{"compound": "trigonal SrMn2Sb2", "space_group": "P-3m1, no. 164", "method": "r2SCAN+rVV10 and HSE06", "electronic permittivity": 9.36, "ionic permittivity": 3.69, "refractive index": 3.06, "birefringence": 0.003, "reflectance below the gap": 0.257, "electronic polarisability [Å³ per formula unit]": 24.4}